First-principles data

formula  symmetry  system  method  remark  result  measured
K2PdF3Br  #38  -  DFT-r2SCAN  doubtful  harmonic mean of the directional hole effective masses 1.612 m0  -
ScAuAg  #107  -  DFT-PBEsol  -  volume 17.9 Å^3/atom  -
Ni2CuGa  #123  -  HSE12s  -  lowest Γ-point phonon frequency excluding acoustic modes (imaginary reported as negative) 136.4 cm-1  -
K3GeSe3  #12  (010) biaxial strain, ε∥ = -3.6%, ε⊥ = 0  GW (G0W0@r2SCAN)  -  calculated Eg 3.81 eV  -
MgScSe2  #123  -  PET-OMat-S (machine-learned potential)  -  c44 21.28 GPa; Poisson's ratio (Voigt–Reuss–Hill average) 0.291; aggregate compressional wave velocity VP 5.041 km/s; speed of sound (shear waves, polycrystal) 2.738 km/s; ΘD (elastic) 330.3 K  -
Sn3S3Se2Te  #156  in the unit cell of Zr3S3Se2Te  r2SCAN+rVV10  -  lowest Γ-point phonon frequency excluding acoustic modes (imaginary reported as negative) 18.76 cm-1  -
WCu5  #189  -  DFT-PBEsol  without LO-TO splitting  highest optical phonon frequency at Γ 245 cm-1  -
β-Sn  I41/amd  +1.6% biaxial strain in the (100) plane  optB88-vdW  -  calculated Eg 0.00 eV  unstrained Sn (I41/amd): band gap 0 eV (a metal, no gap)